compound & system & functional & remark & result \\
\hline
β-gallium sesquioxide & gallium-site calcium complexed with gallium-site lithium, charge -2, spin 1/2, on the Ga site with 4 O at a mean 1.84 Å and the Ga site with 6 O at a mean 2.00 Å, about C1 symmetry, nucleus: Ga with 4 O at 1.78 to 1.89 Å, 3.01 Å from the atom with the most spin & PBEsol on HSE06 geometries & the sign means little, as η is near 1 & nuclear quadrupole coupling constant (NQCC) of gallium-69 23.6 MHz \\
GaN (gallium mononitride) & gallium-site calcium complexed with gallium-site silicon, charge +1, spin 1/2, about C1 symmetry, nucleus: Ga with 4 N at 1.94 to 1.95 Å, 3.38 Å from the atom with the most spin & PBEsol on HSE06 geometries & - & nuclear quadrupole coupling constant (NQCC) of gallium-69 -2.26 MHz; local spin population from Voronoi analysis -0.001 electrons \\